| formula | space group | functional | electron density-of-states effective mass [m0] | electron effective density of states (Nc) at 300 K [cm⁻³] | energy offset of the second conduction band from the first [eV] | hole eff. mass [m0] | valence band DOS mass [m0] | valence band effective density of states Nv at 300 K [cm⁻³] |
|---|---|---|---|---|---|---|---|---|
| monoclinic LaSiTe3 | P21/c, No. 14 | r²SCAN+rVV10 | 1.3 | 3.6e+19 | 0.00 | 0.93 | 1.9 | 6.4e+19 |
| orthorhombic sodium magnesium trifluoride | Pnma, No. 62 | r2SCAN | 0.55 | 1e+19 | 2.65 | 12 | 24 | 3e+21 |